Calculated properties

[HSE06+D3(BJ)] vanadium titanium molybdenum sulfide V2TiMoS8 (Pmm2, #25), neutral sulfur vacancy (next to 2 Ti and 1 V), relative to the pure elements, supercell of 24 atoms (remark: doubtful: it includes the strain energy of another functional's geometry): defect formation energy = 1.82 eV
[r²SCAN+D3(BJ)] potassium yttrium indium iodide KYIn2I6 (R3, #146), neutral iodine vacancy (4-fold site), relative to the pure elements, supercell of 30 atoms (remark: doubtful: it includes the strain energy of another functional's geometry): defect formation energy = 3.35 eV